Computed values

When F substituting for O (next to 2 Li and 1 Ta) in LiTaO3 (space group Cmcm) (16.7% F) is calculated with GGA-PBEsol (remark: doubtful), the net spin moment of the cell is 0.216 μB and the largest spin moment on one atom is 0.080 μB.

We ran PET-OMat-S (machine-learned potential) on CoNiFe14N4 (space group I4/mmm) and found that its shear modulus (Hill average) is 35.60 GPa, its Young's modulus (Hill average) is 98.43 GPa, its highest zone-centre vibration of the computed cell is 604.2 cm⁻¹ and its energy of mixing from CoFe7N2 and NiFe7N2 in the P4/mmm structure is 0.145 meV/atom.

When berlinite (AlPO4) (space group P3121) is calculated with GGA-PBEsol, the calculated band gap is 5.7 eV. When AlPO4 (phase not stated) is measured, the optical gap is 8.1 eV.

When indium monosulfide (space group P63/mmc) is calculated with DFT-LDA (remark: doubtful: it includes the strain energy of another functional's geometry), the formation energy is -0.6 eV per atom. As measured, InS (Pnnm) has a formation enthalpy of -33 kcal/mol (298 K).

We ran GGA-PBEsol on a (010)-oriented surface of AuCuIn2O4 (space group C2/m) (slab thickness = 5.0 Å) and found that its ionization potential is 4.6 eV.

When TiVO4 (space group Cmmm) is calculated with GGA-PBE, the formation energy is -2.7 eV per atom.

When the (11-20) surface of In3P2As (space group P3m1) (8.3 Å film) is calculated with HSE06@PBE, the calculated smallest direct gap is 1.823 eV.

We ran r2SCAN meta-GGA on ZrPtSi2 (space group Pmma) and found that its density of states within about 0.4 eV of the Fermi level is 0.481 states/eV per atom.

We ran GGA-PBEsol on a (11-20)-oriented surface of ScGaN2 (space group P3m1) (slab thickness = 5.0 Å) and found that its electron affinity is 2.9 eV.

When a (001)-oriented surface of diamond cubic silicon (slab thickness 5.4 Å, H-passivated) is calculated with r2SCAN+rVV10, the ionization potential is 5.6 eV.

When ScInSi2O7 (space group C2) is calculated with MACE-MPA-0 (machine-learned potential), the bulk modulus is 150 GPa.

We ran SCAN on a (11-20)-oriented surface of AlGaMgO4 (space group R3m) (slab thickness = 6.3 Å) and found that its electron affinity is 3.5 eV.

When Lu3InAl4O12 (space group R3) is calculated with GGA-PBEsol, the mean electron effective mass is 0.44 electron masses.

We ran r2SCAN meta-GGA on FeSi-type osmium monosilicide and found that its calculated band gap is 0.6 eV. When it is measured, the band gap is 0.34 eV (direct).

When a niobium-for-molybdenum substitution in a sheet of molybdenum diselenide (8.33% Nb-doped) is calculated with GGA-PBEsol (remark: doubtful: the k-mesh, or the interpolation on it, may be too coarse), the work function is 5.5 eV.

We ran PET-OMAD-S (machine-learned potential) on WSiC2 (space group R3m) and found that its volume is 11 Å³ per atom.

When a (101)-oriented surface of fct CoPt (slab thickness = 13.1 Å) is calculated with WC, the net magnetic moment is 1.2 μB per atom.

We ran AM05 on a (110)-oriented surface of WAs (space group I41md) (slab thickness = 4.7 Å) and found that its density of states within about 0.2 eV of the Fermi level is 0.585 states/eV per atom.

When a (010)-oriented surface of YSc2AlN4 (space group Cm) (slab thickness = 4.7 Å) is calculated with HSE06 hybrid DFT (remark: doubtful: the step to a band edge, which was taken from another method's bands, may not hold here), the ionization potential is 3.7 eV.

We ran rev-vdW-DF2 on a sheet of PbSe (space group Cmcm) (2 layers) and found that its cleavage energy is 0.5 J/m².

When a 2D sheet of titanium disulfide (space group P-3m1) (3 ML) is calculated with optB88-vdW, the cleavage energy is 0.5 J/m².

We ran GGA-PBEsol on the (001) surface of TiAu2 (space group I4/mmm) (12.7 Å film) and found that its work function is 5.2 eV.

When a neutral vacancy on the cadmium sublattice (next to 4 Se) in Cd5SSe4 (space group Imm2) (30-atom supercell, elemental reference states) is calculated with r2SCAN meta-GGA, the formation energy is 3.9 eV.

When In4AlGaP2As4 (space group P1) is calculated with GGA-PBE, the hole mass (harmonic mean over directions) is 0.087 m_e.